First-principles data

| Compound | Space group | System | Theory | Remark | Result |
|---|---|---|---|---|---|
| ScAlN2 | P4/mmm, no. 123 | -1.5% isotropic strain within the (100) plane | HSE | - | theoretical smallest direct gap 1.731 eV |
| Cd2SSe | Pmn21 | - | DFT-LDA | - | volume per atom 25 Å^3/atom |
| TlBiS2 | R-3m, no. 166 | uniaxial [11-20] strain of -3.6%, laterally clamped | DFT-LDA | - | E(ε) − E(0) 10.61 meV per atom; uniaxial stress (tension positive) -3.854 GPa |
| Ag3BO3 | R32, no. 155 | uniaxial [0001] strain of +2.4%, laterally clamped | r²SCAN | doubtful: the average over energy may be far from the value at the Fermi level itself, and can even change the other way | average DOS within approximately ±0.2 eV of the Fermi level 0.208 states/eV per atom |
| Al3GaP4 | P-43m, no. 215 | -0.8% isotropic strain within the (111) plane | GFN1-xTB (tight binding) | - | volume per atom 21 Å^3/atom |
| La2Ru6SiGe3 | P-6m2, no. 187 | -3.6% biaxial strain parallel to (0001), zero out-of-plane strain | GGA-PBE | - | average DOS within approximately ±0.4 eV of the Fermi level 0.835 states/eV per atom; mean in-plane stress σ∥ (positive = tensile) -14.67 GPa |
| BaPbZr2O6 | Pmm2, no. 25 | - | GGA-PBEsol | - | harmonic average of the effective mass of holes over crystal directions 0.694 m_0 |
| Sc4Ru2InAl | Pmmm, no. 47 | - | PW91 | - | formation enthalpy -0.6 eV/atom |
| TiCo2Be | Fm-3m, no. 225 | +0.75% isotropic strain within the (110) plane | GGA-PBEsol | - | theoretical band-gap energy 0.0 eV |
| SnMg | Fm-3m, no. 225 | - | optB86b-vdW | doubtful: the cell is unstable against strain in DFT | elastic stiffness c11 93.49 GPa; elastic stiffness c12 13.39 GPa; elastic stiffness c44 -14.47 GPa |
| FeCo3Zn4O8 | Cm, no. 8 | - | PBE+U | - | magnetization M 0.4 μB/atom |
| Cs2AgSbBr6 | I4/mmm, no. 139 | - | GGA-PBEsol | - | a-axis lattice constant 7.836 angstrom; unit-cell parameter c 11.08 angstrom; crystal density 4.761 g cm⁻³; nearest-neighbor distance averaged over all atoms 2.989 angstrom |
| Ag2CdHgAs2S6 | P1, no. 1 | - | r²SCAN | - | volume per atom 23 Å^3/atom |
| InGa2Al2P5 | R3m | -3% biaxial strain in the (11-20) plane | GGA-PBE | - | volume per atom 21 Å^3/atom |
| InGaSSe | P-6m2, no. 187 | - | PET-OMat-S+D3(BJ) (machine-learned potential) | - | formation enthalpy -0.5 eV/atom |
| Fe2Pt3Ni3 | Pmmm | - | GGA-PBEsol | - | magnetization M 1.2 μB/atom |